Calculated properties

trigonal Fe2Ni (P-3m1), -1.2% biaxial strain in the (0001) plane; DFT-PBE; ε_zz (z normal to the (0001) plane): 0.586 %
trigonal TaWSe4 (P-3m1), -0.5% biaxial strain in the (0001) plane; r²SCAN+D3(BJ); ε_zz (z normal to the (0001) plane): 0.085 %
4H-SnS2 (P63mc), +0.8% biaxial strain in the (0001) plane; PBE+D3(BJ); ε_zz (z normal to the (0001) plane): -0.657 %
trigonal WMoS2Se2 (P3m1), -1% biaxial strain in the (0001) plane; PBE+D3(BJ); ε_zz (z normal to the (0001) plane): 0.368 %
rhombohedral InGaAsSb (R3m), +3% biaxial strain in the (0001) plane; DFT (LDA); ε_zz (z normal to the (0001) plane): -1.813 %
hexagonal Ti6GaAs (P-6m2), -2% biaxial strain in the (0001) plane; DFT-PBEsol; ε_zz (z normal to the (0001) plane): 1.405 %
rhombohedral Ta6NbC7 (R-3m), -1% biaxial strain in the (0001) plane; DFT-PBEsol; ε_zz (z normal to the (0001) plane): 0.729 %
trigonal ordered Si0.5Sn0.5 (P3m1), -1.5% biaxial strain in the (0001) plane; DFT-PBE; ε_zz (z normal to the (0001) plane): 0.590 %
rhombohedral CdZn2S3 (R3), -2% biaxial strain in the (0001) plane; DFT-PBE; ε_zz (z normal to the (0001) plane): 1.371 %
rhombohedral ordered CdS0.6Se0.4 (R3m), +2% biaxial strain in the (0001) plane; DFT-PBEsol; ε_zz (z normal to the (0001) plane): -1.780 %
rhombohedral SnMgSTe (R3m), -1% biaxial strain in the (0001) plane; r²SCAN+rVV10; ε_zz (z normal to the (0001) plane): 1.228 %
hcp Ni (P63/mmc), +3% biaxial strain in the (0001) plane; DFT-PBEsol; ε_zz (z normal to the (0001) plane): -2.290 %